- Sr3VSe5 in Pnma: r2SCAN+D4 shear elastic modulus 17 GPa, Young's modulus of elasticity 45 GPa